First-principles data

compound; space group; system; theory; cubic anharmonic force as a percentage of the harmonic force at classical thermal displacements; percent 4-phonon contribution to τ⁻¹ of heat-carrying phonons; wave-like tunneling share of κL in percent
Cu2FeF6; P21/c, no. 14; calculated at 300 K; r²SCAN+U; 25; 10; 15
niobium oxide tribromide (NbOBr3); P-421m, no. 113; calculated at 600 K; r²SCAN+rVV10; 25; 35; 12
CdZn3Se4; Amm2; at 300 K; r²SCAN+rVV10; 22; 19; 2
CrV3Se6; P-1, no. 2; calculated at 600 K; DFT-r2SCAN; 28; 17; 29